Calculations on a Zn atom (neighbours O at 1.88, 1.89, 2.03 and 2.04 Å; nearest metal In at 2.79 Å; 4.38 Å from the defect) at an O vacancy (charge +1; the missing O was bonded to 1 In, 2 Ga and 1 Zn; nearest metals Ga at 1.8 Å, Ga at 1.9 Å, In at 2.7 Å, Zn at 2.9 Å and Zn at 3.7 Å) in reduced-density amorphous InGaZnO4 (ρ = 5.24 g cm⁻³) with DFT-r2SCAN (remark: a learned potential made the glass; this form is never the stable one in HSE06) yield a s-orbital spin population in the atom's PAW sphere of 0.002 electrons, a l = 1 projected spin population in the atom's PAW augmentation sphere of 0.002 electrons and a d spin density integrated over the atom's PAW sphere of 0.001 electrons.